Calculated properties

| compound | symmetry | system | method | remark | result |
|---|---|---|---|---|---|
| reaction Co(Me-amd)2* → Co(CH3NC(CH3)NCH2)(Me-amd)* + H* on Co/Si-terminated CoSi(100) precovered with 2.6 Me-amd per nm² | - | 1.56 nm² cell, Me-amd: N,N'-dimethylacetamidinate | harmonic transition-state theory on RPBE//rev-vdW-DF2 | the surface itself rearranges; the layer rearranges into a higher form than its reference, and a lower one may exist; may be too fast, as any rise to the separated fragments isn't counted; the reactant is unbound in this method, so this means little | base-10 logarithm of the forward reaction rate constant in s⁻¹ at 200 °C 13.0; base-10 logarithm of the forward reaction rate constant in s⁻¹ at 300 °C 13.1; base-10 logarithm of the forward reaction rate constant in s⁻¹ at 400 °C 13.1 |
| amorphous HfO2 with 6.7 F/nm² | - | ligand transfer F* + GaCl3 → Cl* + GaFCl2, which hands Cl to a top Hf atom (originally bonded to 5 F and 1 O), 1.19 nm² cell | ωB97M-V//r2SCAN+rVV10 | not checked against measurements; one patch of a glass that a learned potential made; the surface is metastable, as it has a lower form | adsorption energy before reaction (negative if bound) -1.59 eV; reaction energy from the separated reactants to the separated products 0.59 eV; ΔE from separated reactants to adsorbed products, prior to desorption -1.18 eV; reaction energy of the product desorption step 1.77 eV |
| the gas-phase protolysis RuCp2 + PH3 → Ru(PH2)Cp + CpH | - | - | transition-state theory with Eckart tunneling on r2SCAN-D4//ωB97X-D3(BJ) | the same calculation in ωB97M-V missed its lab check on rates; another path may be far faster | log10 of the bimolecular rate constant in cm³/(molecule·s) at 100 °C (high-pressure limit) -38.8; log10 of the bimolecular rate constant in cm³/(molecule·s) at 200 °C (high-pressure limit) -31.9; log10 of the bimolecular rate constant in cm³/(molecule·s) at 300 °C (high-pressure limit) -27.5; log10 of the bimolecular rate constant in cm³/(molecule·s) at 400 °C (high-pressure limit) -24.8 |
| Mo | Im-3m | adsorbed atomic B on the (110) surface, unreconstructed, with the step along [1-11], on the vicinal (5 4 -1) surface with terraces 11.5 Å wide, one B per 8.1 Å of step, with B in the terrace's middle, bonded to 4 Mo of the terrace | DFT (PBEsol) | converged only to about 0.04 eV | work function change relative to the clean surface 0.16 eV |